Computed values

NiAuSnBi (11-20) surface in P3m1, 6.3 Å film; HSE06 hybrid DFT (remark: doubtful: it includes the strain energy of another functional's geometry); surface energy 0.78 J m⁻²
W5Mo (1 1 0) surface in P4/mmm, 6.7 Å film; r²SCAN+SOC; surface energy 3.55 J m⁻²
Li3UO4 (1 0 0) surface in I4/mmm, 8.9 Å film; PBEsol+U; surface energy 0.71 J m⁻²
ordered In0.5Ga0.25Al0.25Te (1 0 0) surface in I-42m, 8.3 Å film; PET-OMat-S (machine-learned potential); surface energy 0.10 J m⁻²
Pd3Sn (1 0 0) surface in I4/mmm, 8.1 Å film; SOGGA (remark: doubtful: it includes the strain energy of another functional's geometry); surface energy 1.68 J m⁻²
AlB2-type ScZn2 (11-20) surface, 10.7 Å film; r²SCAN+rVV10; surface energy 1.85 J m⁻²
ScSbO4 in P21/c, (001) surface, 13.2 Å film; r2SCAN meta-GGA; surface energy 1.55 J m⁻²
Ru3Co2Cu in Amm2, (010) surface, 3.9 Å film; DFT (PBEsol); surface energy 2.99 J m⁻²